DFT results

orthorhombic Mg5ZnGa6 (Immm)
functional: GGA-PBEsol
remark: without LO-TO splitting
highest zone-center phonon: 265 cm-1

tetragonal MgAg2Cu (I4/mmm)
functional: GGA-PBEsol
remark: without LO-TO splitting
highest zone-center phonon: 270 cm-1